crystal	system	theory	remark	result
(2×1)-reconstructed Si(100) carrying one H on every dimer atom	etch step (*Si)SiF3 + F2(g) → *SiF + SiF4(g) (F2 breaking the last Si-Si back bond; once the site has reacted with 2 HF), 1.18 nm² supercell	r2SCAN+rVV10	-	zero-point correction to the reaction energy (from the separated reactants to the separated products) 0.06 eV
Si0.5Ge0.5(100)-(2×1), with one F on each dimer atom	etch step H(g) → H (on its neighbour Si), with the surface's Ge-Si parted (the first reaction of H• near the Ge-Si back bond of (*Si)2(*SiF)GeF), at a site where one Si atom starts bonded to Si at 2.35, Ge at 2.39, Ge at 2.40, Ge at 2.40 Å, 1.22 nm² cell	r2SCAN+rVV10	one random arrangement of the alloy	zero-point correction to the reaction energy (from the separated reactants to the product) 0.18 eV
bare α-quartz SiO2(0001), closed by siloxane bridges	reaction HfCl4 → HfCl3* + Cl* (dissociative adsorption), 1.44 nm² supercell	r2SCAN+rVV10	may be largely strain	zero-point correction to the reaction energy (from the separated reactants to the product) -0.01 eV